Within HSE06, Fe₂Ga₃Ti₃ in #189 is found to have an elastic constant C33 of 271.1 GPa, an elastic constant C44 of 93.76 GPa, a Poisson's ratio (Hill average) of 0.265, a longitudinal speed of sound in a polycrystal of 6.299 km/s, a transverse speed of sound in a polycrystal of 3.562 km/s and an elastic Debye temperature of 487.5 K.

Cl₄K₂Pd in #123 was studied in PBEsol, where its elastic constant C33 equals 24.39 GPa, its elastic constant C44 equals 7.46 GPa, its Poisson's ratio (Hill average) equals 0.255, its longitudinal speed of sound in a polycrystal equals 3.043 km/s, its transverse speed of sound in a polycrystal equals 1.746 km/s and its elastic Debye temperature equals 188.9 K.

VZnSe2 in P-4m2 was studied in rVV10, where its elastic constant C33 equals 28.10 GPa, its elastic constant C44 equals 13.59 GPa, its highest zone-centre vibration of the computed cell equals 235.1 cm⁻¹, its largest spin moment on one atom equals 2.402 μB and its Poisson's ratio (Hill average) equals 0.256.

Within HSE06, C₄MoSi₂V in #156 is found to have an elastic constant C33 of 457.4 GPa, an elastic constant C44 of 44.00 GPa, a Poisson's ratio (Hill average) of 0.360, a longitudinal speed of sound in a polycrystal of 8.384 km/s, a transverse speed of sound in a polycrystal of 3.920 km/s and an elastic Debye temperature of 591.1 K.

Within PBEsol, Mo₂NiRu₃ in #156 is found to have an elastic constant C33 of 524.9 GPa, an elastic constant C44 of 125.4 GPa, a Poisson's ratio (Hill average) of 0.317, a longitudinal speed of sound in a polycrystal of 6.354 km/s, a transverse speed of sound in a polycrystal of 3.291 km/s and an elastic Debye temperature of 459.6 K.

Within PBEsol, HgSe₆Zn₅ in #156 is found to have an elastic constant C33 of 115.8 GPa, an elastic constant C44 of 21.43 GPa, a Poisson's ratio (Hill average) of 0.322, a longitudinal speed of sound in a polycrystal of 4.000 km/s, a transverse speed of sound in a polycrystal of 2.050 km/s and an elastic Debye temperature of 239.1 K.

AlCdSSb in #160 was studied in PBEsol, where its elastic constant C33 equals 100.7 GPa, its elastic constant C44 equals 19.76 GPa, its Poisson's ratio (Hill average) equals 0.312, its longitudinal speed of sound in a polycrystal equals 4.363 km/s, its transverse speed of sound in a polycrystal equals 2.280 km/s and its elastic Debye temperature equals 253.3 K.

Sc2TeS in P63/mmc was studied in PBEsol, where its elastic constant C33 equals 158.9 GPa, its elastic constant C44 equals 79.56 GPa, its Poisson's ratio (Hill average) equals 0.251, its longitudinal speed of sound in a polycrystal equals 5.619 km/s, its transverse speed of sound in a polycrystal equals 3.239 km/s and its elastic Debye temperature equals 393.1 K.

Within HSE06, As₂LaMg₂ in #164 is found to have an elastic constant C33 of 110.4 GPa, an elastic constant C44 of 52.44 GPa, a Poisson's ratio (Hill average) of 0.242, a longitudinal speed of sound in a polycrystal of 5.094 km/s, a transverse speed of sound in a polycrystal of 2.973 km/s and an elastic Debye temperature of 340.3 K.

S₇SeTi₂W₂ in #156 was studied in rVV10, where its elastic constant C33 equals 55.35 GPa, its elastic constant C44 equals 8.34 GPa and its Poisson's ratio (Hill average) equals 0.283.

AlInO₃ in #194 was studied in LDA, where its elastic constant C33 equals 342.1 GPa, its elastic constant C44 equals 120.7 GPa, its Poisson's ratio (Hill average) equals 0.304, its longitudinal speed of sound in a polycrystal equals 7.572 km/s, its transverse speed of sound in a polycrystal equals 4.020 km/s and its elastic Debye temperature equals 609.0 K.

Ca3N2 in P63/mmc was studied in PBEsol, where its elastic constant C33 equals 105.9 GPa, its elastic constant C44 equals 41.27 GPa, its Poisson's ratio (Hill average) equals 0.310, its longitudinal speed of sound in a polycrystal equals 6.559 km/s, its transverse speed of sound in a polycrystal equals 3.442 km/s and its elastic Debye temperature equals 432.1 K.

MoNb₂S₈Zr in #156 was studied in rVV10, where its elastic constant C33 equals 52.15 GPa, its elastic constant C44 equals 5.82 GPa, its largest spin moment on one atom equals 0.336 μB and its Poisson's ratio (Hill average) equals 0.308.

Within HSE06, ScIrGa5 in P4/mmm is found to have an elastic constant C33 of 186.1 GPa, an elastic constant C44 of 48.80 GPa, a Poisson's ratio (Hill average) of 0.295, a longitudinal speed of sound in a polycrystal of 4.645 km/s, a transverse speed of sound in a polycrystal of 2.504 km/s and an elastic Debye temperature of 323.1 K.

Within PBEsol, Cu₂Sn₂Zr in #139 is found to have an elastic constant C33 of 137.5 GPa, an elastic constant C44 of 6.77 GPa and a Poisson's ratio (Hill average) of 0.443.

Mn₂PdTi₃ in #123 was studied in PBEsol, where its elastic constant C33 equals 315.6 GPa, its elastic constant C44 equals 35.34 GPa, its Poisson's ratio (Hill average) equals 0.353, its longitudinal speed of sound in a polycrystal equals 6.088 km/s, its transverse speed of sound in a polycrystal equals 2.901 km/s and its elastic Debye temperature equals 408.1 K.

Within PBEsol, MoPt3Al2 in P4/mmm is found to have an elastic constant C33 of 317.6 GPa, an elastic constant C44 of 99.03 GPa, a Poisson's ratio (Hill average) of 0.332, a longitudinal speed of sound in a polycrystal of 5.020 km/s, a transverse speed of sound in a polycrystal of 2.515 km/s and an elastic Debye temperature of 345.1 K.

Within PBEsol, BaNaO₆Ta₂ in #123 is found to have an elastic constant C33 of 418.3 GPa, an elastic constant C44 of 83.28 GPa, a Poisson's ratio (Hill average) of 0.268, a longitudinal speed of sound in a polycrystal of 6.601 km/s, a transverse speed of sound in a polycrystal of 3.715 km/s and an elastic Debye temperature of 524.4 K.

MgAg4P2 in P42/mnm was studied in PBEsol, where its elastic constant C33 equals 132.5 GPa, its elastic constant C44 equals 26.75 GPa, its Poisson's ratio (Hill average) equals 0.372, its longitudinal speed of sound in a polycrystal equals 4.280 km/s, its transverse speed of sound in a polycrystal equals 1.932 km/s and its elastic Debye temperature equals 248.3 K.

BaCuGe₃ in #107 was studied in PBEsol, where its elastic constant C33 equals 114.9 GPa, its elastic constant C44 equals 54.29 GPa, its Poisson's ratio (Hill average) equals 0.258, its longitudinal speed of sound in a polycrystal equals 4.273 km/s, its transverse speed of sound in a polycrystal equals 2.441 km/s and its elastic Debye temperature equals 295.3 K.

Within PBEsol, AsGeRu₂Y in #107 is found to have an elastic constant C33 of 248.6 GPa, an elastic constant C44 of 66.78 GPa, a Poisson's ratio (Hill average) of 0.288, a longitudinal speed of sound in a polycrystal of 5.523 km/s, a transverse speed of sound in a polycrystal of 3.012 km/s and an elastic Debye temperature of 387.6 K.

Al₂Ti₃Zn in #123 was studied in PBEsol, where its elastic constant C33 equals 173.7 GPa, its elastic constant C44 equals 115.2 GPa, its Drude plasma energy (mean over directions) equals 4.048 eV, its Drude plasma energy (in the basal plane) equals 4.450 eV, its Drude plasma energy (along c) equals 3.093 eV and its resistivity times mean free path, ρλ (mean over directions) equals 10.35 10⁻¹⁶ Ω m².

Within PBEsol, CsN₃ in #166 is found to have an elastic constant C33 of 28.99 GPa and an elastic constant C44 of 1.44 GPa.

Within LDA, F₃K₂Na in #139 is found to have an elastic constant C33 of 112.7 GPa, an elastic constant C44 of 16.32 GPa, a Poisson's ratio (Hill average) of 0.281, a longitudinal speed of sound in a polycrystal of 5.412 km/s, a transverse speed of sound in a polycrystal of 2.988 km/s and an elastic Debye temperature of 397.9 K.

As₂Ga₂NbTi in #99 was studied in PBEsol, where its elastic constant C33 equals 221.7 GPa, its elastic constant C44 equals 46.23 GPa, its Poisson's ratio (Hill average) equals 0.283, its longitudinal speed of sound in a polycrystal equals 5.498 km/s, its transverse speed of sound in a polycrystal equals 3.024 km/s and its elastic Debye temperature equals 394.2 K.

YNiSiN in P4/nmm was studied in PBEsol, where its elastic constant C33 equals 336.3 GPa, its elastic constant C44 equals 101.3 GPa, its Poisson's ratio (Hill average) equals 0.288, its longitudinal speed of sound in a polycrystal equals 6.768 km/s, its transverse speed of sound in a polycrystal equals 3.692 km/s and its elastic Debye temperature equals 517.3 K.

Au₂MgSnSr in #119 was studied in HSE06, where its elastic constant C33 equals 88.96 GPa, its elastic constant C44 equals 22.82 GPa, its Poisson's ratio (Hill average) equals 0.348, its longitudinal speed of sound in a polycrystal equals 3.272 km/s, its transverse speed of sound in a polycrystal equals 1.579 km/s and its elastic Debye temperature equals 182.0 K.

CaNi₂Zr₂ in #139 was studied in HISS, where its elastic constant C33 equals 93.32 GPa, its elastic constant C44 equals 35.48 GPa, its Poisson's ratio (Hill average) equals 0.312, its longitudinal speed of sound in a polycrystal equals 5.034 km/s, its transverse speed of sound in a polycrystal equals 2.629 km/s and its elastic Debye temperature equals 321.9 K.

Within PBEsol, AgCaGe₂Pt in #119 is found to have an elastic constant C33 of 150.1 GPa, an elastic constant C44 of 30.67 GPa, a Poisson's ratio (Hill average) of 0.364, a longitudinal speed of sound in a polycrystal of 3.951 km/s, a transverse speed of sound in a polycrystal of 1.829 km/s and an elastic Debye temperature of 229.1 K.

Within LDA, KS₂Sc in #164 is found to have an elastic constant C33 of 127.6 GPa, an elastic constant C44 of 32.77 GPa, a Poisson's ratio (Hill average) of 0.259, a longitudinal speed of sound in a polycrystal of 6.205 km/s, a transverse speed of sound in a polycrystal of 3.540 km/s and an elastic Debye temperature of 420.4 K.

Within r²SCAN+rVV10, Br₆Cu₂Ti in #148 is found to have an elastic constant C33 of 32.97 GPa, an elastic constant C44 of 6.97 GPa and a Poisson's ratio (Hill average) of 0.293.

BaZrAs2 in P63/mmc was studied in PBEsol, where its elastic constant C33 equals 128.1 GPa, its elastic constant C44 equals 57.98 GPa, its Poisson's ratio (Hill average) equals 0.268, its longitudinal speed of sound in a polycrystal equals 4.412 km/s, its transverse speed of sound in a polycrystal equals 2.482 km/s and its elastic Debye temperature equals 278.9 K.